Calculated properties

## Li$_{2}$ClBr (P3m1), +1% biaxial strain in the (0001) plane
DFT-PBEsol results
volume: 22 Å³ per atom